HSE06 run on Ru7CoAl8 [Cmmm, No. 65] finished: density of states within about 0.4 eV of the Fermi level = 0.546 states/eV per atom
r2SCAN-L run on Au7Sb3 [C2/m] finished: density of states within about 0.4 eV of the Fermi level = 0.367 states/eV per atom
WC run on Y2BiO2 [I4/mmm, No. 139], Y-site In, 1 in every 10 substituted finished: density of states within about 0.4 eV of the Fermi level = 0.141 states/eV per atom
HSE06+D3(BJ) run on BiSbAs2Se2 [C2/m, No. 12] (remark: doubtful: it includes the strain energy of another functional's geometry) finished: energy of mixing from BiAsSe and SbAsSe in the C2/m structure = 4.348 meV/atom
WC run on Mg2Rh3Ge2 [R-3m], (10-11) surface, 10.9 Å film (remark: doubtful: it includes the strain energy of another functional's geometry) finished: surface energy = 1.80 J/m²
SCAN run on Al2Ga2PAs2Sb [P1, No. 1] (remark: doubtful: it includes the strain energy of another functional's geometry) finished: energy of formation = -0.41 eV per atom
r2SCAN run on In5NAs2Sb2 [Cm, No. 8] finished: density of states within about 0.4 eV of the Fermi level = 0.104 states/eV per atom
LDA run on MoIrO6 [P4/mnc, No. 128], Ir-site Os, 1 in every 4 substituted finished: density of states within about 0.4 eV of the Fermi level = 0.345 states/eV per atom
GW (G0W0 from PBEsol) run on Ca2MgS3 [P-3m1, No. 164] finished: calculated widest gap near the Fermi level = 4.107 eV, calculated gap between filled and empty levels = 4.107 eV
PBEsol run on tantalum disulfide, S-site As in a sheet, 1 in every 24 substituted (remark: doubtful) finished: substitution energy = 1.77 eV
PBEsol run on Sc5Sb4S [I4/mmm, No. 139], (110) surface plane, film thickness 8.6 Å finished: surface energy = 0.58 J/m²
r2SCAN run on Na2BeGeCl6 [R3, No. 146] finished: shear modulus (Hill average) = 7.72 GPa, Young's modulus (Hill average) = 20.16 GPa, elastic constant C11 = 31.93 GPa, elastic constant C12 = 13.85 GPa, elastic constant C13 = 12.20 GPa, elastic constant C33 = 20.32 GPa